Simulation summary

Q: What does r2SCAN ΔSCF on r2SCAN+rVV10 geometries give for a surface Co atom (bonded to 9 Co, and to Cl of the adsorbate; 0.1 Å above the adsorbate-free surface's top heavy atom; one of 9 alike) beside reacted PCl3 (split into P (on Co) and 3 × Cl (on Co)) on uncovered (0001) face of cobalt (at a coverage of 1.19/nm²) (remark: its lab check passed, but had no case like this; other products may be lower; about the mean of a spin-split line)?
A: The Co 2p3/2 core-level shift with respect to the substrate line is -0.14 eV, the Co 2p3/2 BE shift from the substrate line (initial-state part only) is -0.16 eV and the core-hole screening contribution to the Co 2p3/2 BE shift relative to the substrate signal is 0.02 eV.